First-principles data

the first-order saddle point on the gas-phase ligand-exchange pathway from SnH₂(CH₃)₂ + SiH₄ to SnH₃(CH₃) + SiH₃CH₃ (singlet path) was studied in ωB97X-D3(BJ), where its Sn-C distance (breaking bond) equals 2.53 Å, its Mayer bond order (MBO) of the Sn–C bond being broken equals 0.39, its Si-H distance (breaking bond) equals 1.59 Å, its Mayer bond order (MBO) of the Si–H bond being broken equals 0.56, its forming Sn–H bond length equals 1.91 Å and its BO_Mayer(Sn–H) of the forming bond equals 0.34.